DFT results

formula	symmetry	case	theory	remark	result
SrMgAu₂Ge₂	C2/m	Cu atom occupying an Au lattice site (CuAu), 1-in-8 replacement	LDA	-	density of states within about 0.4 eV of the Fermi energy 0.387 states/eV per atom
Sr₃LaPt₈	Cm	neutral Pt vacancy (VPt) (site 1 of 4), 36-atom simulation cell	r2SCAN	-	density of states within about 0.4 eV of the Fermi energy 0.548 states/eV per atom
LaRh2Cu4	I4/mmm	-	r²SCAN+SOC	-	density of states within about 0.4 eV of the Fermi energy 0.720 states/eV per atom
ScZr₄N₄	I4/m	C atom occupying a N lattice site (CN), 1-in-16 replacement	PBEsol	-	density of states within about 0.4 eV of the Fermi energy 0.351 states/eV per atom
HfAgGe₂	P4/nmm	-	GAM	-	density of states within about 0.4 eV of the Fermi energy 0.374 states/eV per atom
Fe₄Pt₃Cu₂	C2/m	-	r2SCAN	-	density of states within about 0.4 eV of the Fermi energy 0.605 states/eV per atom; spin polarisation in the vicinity of the Fermi level -52.84 %; largest on-site spin moment 3.101 μ_B
NbTe₅	Cmcm	neutral Te-on-Nb antisite defect (TeNb), 36-atom simulation cell	r²SCAN+rVV10	-	density of states within about 0.4 eV of the Fermi energy 0.390 states/eV per atom
Ca₂HfTaN₄	P2/m	neutral Ca vacancy (VCa) (site 2 of 2), 32-atom simulation cell	PBEsol	-	density of states within about 0.4 eV of the Fermi energy 0.140 states/eV per atom
BaRuIrGe₂	I4̄m2	neutral Ge vacancy (VGe), 25-atom simulation cell	r2SCAN	-	density of states within about 0.4 eV of the Fermi energy 0.469 states/eV per atom
Ag3Ga2Al6	R-3m	-	r2SCAN	doubtful	density of states within about 0.4 eV of the Fermi energy 0.310 states/eV per atom
Y2Sc4Ge3O2	I4/mmm	neutral H interstitial, 33-atom cell	HISS	-	density of states within about 0.4 eV of the Fermi energy 0.340 states/eV per atom
Ca2Sc2AlZn7	Cmm2	close pair	r2SCAN	doubtful: the average over energy may be far from the value at the Fermi level itself, and can even change the other way	density of states within about 0.4 eV of the Fermi energy 0.485 states/eV per atom
W₃CrCN₃	P3m1	neutral Cr-on-W antisite defect (CrW) (site 2 of 3), 32-atom simulation cell	PBEsol	-	density of states within about 0.4 eV of the Fermi energy 0.528 states/eV per atom
NbCo₂Ga	Fm3̄m	Cd atom occupying a Ga lattice site (CdGa), 1-in-8 replacement	r2SCAN	-	density of states within about 0.4 eV of the Fermi energy 0.334 states/eV per atom; spin polarisation in the vicinity of the Fermi level 57.71 %; net magnetic moment of the simulation cell (spin only) 15 μ_B; largest on-site spin moment 1.131 μ_B
rock salt ZrC	Fm3̄m	Zn atom occupying a Zr lattice site (ZnZr), 1-in-16 replacement	r2SCAN	-	density of states within about 0.4 eV of the Fermi energy 0.237 states/eV per atom
Fe₃Co₄NiB₄	Cmm2	-	HSE06	-	density of states within about 0.4 eV of the Fermi energy 0.228 states/eV per atom; spin polarisation in the vicinity of the Fermi level -4.42 %; largest on-site spin moment 2.938 μ_B